Computed values

Task: estimate the GGA-PBEsol result for Ti₂V₂Mn(110) surface in No. 139 (8.5 Å film).
Answer: density of states within about 0.2 eV of the Fermi level 1.542 states/eV per atom

Q: What does GGA-PBEsol give for Al5Ga3Ge4O20 in P1?
A: The formation energy is -2.34 eV per atom.

Q: What does r²SCAN+rVV10 give for the point defect Pb_Al in LaYAl₂ in No. 225 (1 in 16)?
A: The density of states within about 0.4 eV of the Fermi level is 0.416 states/eV per atom.

Task: estimate the HSE result for the point defect Si_Ge (site 2 of 3) in Ti₃Ta₃Ge₄ in No. 5 (1 in 12).
Answer: substitution energy -0.50 eV

Q: What does r²SCAN give for the point defect Zr_Hf (site 2 of 3) in Hf₃TaN₄ in No. 25 (1 in 12)?
A: The density of states within about 0.4 eV of the Fermi level is 0.311 states/eV per atom.

Q: What does HSE give for Co substituting for Pt (next to 3 Al and 6 Hf) in HfPtAl in P-62m (1 in 9)?
A: The density of states within about 0.4 eV of the Fermi level is 0.210 states/eV per atom.

Q: What does HISS+SOC give for CdHg₂ZnS₄(100) surface in No. 121 (5.7 Å film)?
A: The electron affinity is 4.70 eV.

Task: estimate the GGA-PBEsol result for the point defect Cd_Ag in PtAgBi₆ in No. 148 (1 in 4) (remark: doubtful).
Answer: density of states within about 0.4 eV of the Fermi level 0.472 states/eV per atom